Calculated properties

r2SCAN predicts that La2Sn5 (Cmmm) has a shear modulus of 32.2 GPa, a Young's modulus of 80.8 GPa, a Poisson ratio of 0.26, a density of 7.25 g/cm³, a hydrostatic bulk modulus of 54.2 GPa and a universal anisotropy index of 0.60. r2SCAN gives Ni<sub>4</sub>RhCu<sub>4</sub> (I4/mmm) a formation energy of 0.1 eV/atom. r2SCAN predicts that Ca<sub>5</sub>YAg<sub>6</sub> (Cmmm) has a nearest neighbours (Y–Ag) of 3.10 Å and a nearest neighbours (Ca–Ag) of 3.13 Å. r2SCAN gives MgPd<sub>4</sub>PtSb (P4/mmm) a calculated band gap with spin-orbit coupling of 0.00 eV. r2SCAN gives MgPdPtZn (I-4m2) a unscreened plasma energy of free electrons of 6.93 eV, a least unscreened plasma energy over polarisations of 5.98 eV, a lowest plasmon of 15.99 eV, a plasmonic quality −ε1/ε2 at 633 nm of 0.63, a sunlight absorbed by an opaque piece of 31 % and a daylight through a 10 nm film of 33 %. r2SCAN gives Y<sub>2</sub>Mg<sub>2</sub>Cu (Ibam) an elastic constant (C11) of 94.0 GPa, an elastic constant (C12) of 32.0 GPa, an elastic constant (C13) of 23.6 GPa, an elastic constant (C22) of 105 GPa, an elastic constant (C23) of 28.2 GPa and an elastic constant (C33) of 71.2 GPa. r2SCAN predicts that LuCuS<sub>2</sub> (P3m1) has an electrons per atom (filled shells, Lu 5d) of 2.0, an electrons per atom (filled shells, Lu 4f) of 14, a band centre from the valence band top (filled shells, Lu 4f) of -4.81 eV, an electrons per atom (filled shells, Cu 3d) of 9.7, a band centre from the valence band top (filled shells, Cu 3d) of -2.05 eV and an electrons per atom (filled shells, S 3p) of 4.8. r2SCAN gives La3Ir2Ge3 (Cmcm) an electrons per atom (filled shells, Ge 4s) of 1.4, a band centre from the Fermi level (filled shells, Ge 4s) of -8.66 eV, an electrons per atom (filled shells, Ge 4p) of 2.8 and a band centre from the Fermi level (filled shells, Ge 4p) of -2.76 eV.